Simulation summary

Within MACE-MPA-0 (machine-learned potential), rhombohedral InSb3S6 (R3m, no. 160) (remark: doubtful: it includes the strain energy of another functional's geometry) is found to have a formation energy of -0.28 eV per atom.
Within PBEsol, monoclinic Co7Cu (C2/m, no. 12) is found to have a shortest distance from Cu to its first shell of neighbours of 2.467 Å and a longest distance from Cu to its first shell of neighbours of 2.492 Å.
trigonal InGaAlSb3 (P3m1, no. 156) was studied in PBE, where its shear modulus (Hill average) equals 23.72 GPa, its Young's modulus (Hill average) equals 60.00 GPa, its elastic constant C11 equals 77.10 GPa, its elastic constant C12 equals 27.01 GPa, its elastic constant C13 equals 22.84 GPa and its elastic constant C33 equals 83.48 GPa.
Within PET-OMat-S (machine-learned potential), trigonal InAlN2 (P3m1, no. 156) (at 6 GPa) is found to have a lowest optical phonon at the zone centre (negative if imaginary) of 143.2 cm⁻¹.
Pb3HfNb2O9 (Cmmm) (at 6 GPa) was studied in PBEsol, where its volume equals 13.0 Å³ per atom.
Within PBEsol, WMoO6 (Pmm2) (remark: without LO-TO splitting) is found to have a highest zone-center phonon frequency of 959 cm⁻¹.
Within PET-OMAD-S (machine-learned potential), cubic AlGa3P4 (P-43m, no. 215) (+1.5% biaxial strain in the (001) plane) (remark: without LO-TO splitting) is found to have a highest zone-center phonon frequency of 412 cm⁻¹.
Within vdW-DF-C09, orthorhombic Sn2GeSiO8 (Pmmm, no. 47) is found to have a hole mass (harmonic mean over directions) of 1.624 m_e.